pyrochlore bismuth platinate, hydrogen in an interstitial position; r2SCAN with HSE06 band edges; 0–0 transition energy for hole capture starting from charge state 0: 1.59 eV; Franck–Condon shift for hole capture at charge 0: 0.22 eV; mean phonon energy ħω for hole capture at q = 0: 63 meV; lower bound to the Huang-Rhys S factor for hole capture at a centre in charge state 0: 3.5; classical nonradiative hole-trapping barrier (defect charge 0 before capture): 2.13 eV; PL peak position for radiative hole capture by the 0 charge state: 1.37 eV
indium phosphide (InP), W(i) diffusion, singly positive, unpaired electrons: 1; r2SCAN (remark: The search reached its limit of time before it had tried every likely hop, so a lower path is likelier than usual; If the spin changes on the way, to 3 unpaired electrons, the barrier in r2SCAN could be as low as 0.95 eV; If the spin changes on the way, to 3 unpaired electrons, the barrier in HSE06 could be as low as 0.78 eV); migration barrier for 3D percolation: 1.17 eV
Y3Ni2In3 (space group P-62m), (11-21) surface, ending in half a plane of In over Y; r2SCAN; workfunction: 3.5 eV
Zn3WN4 (zinc tungsten nitride) (space group Pmn2_1, #31), aluminum at the zinc position, site 4b at 0.25 0.33 0.5, in equilibrium with the phases into which the crystal would decompose; r2SCAN with HSE06 band edges (remark: further charges may be stable); charge-state +1 formation energy (E_F at the VB maximum): -1.86 eV; charge-state 0 formation energy (E_F at the VB maximum): 1.44 eV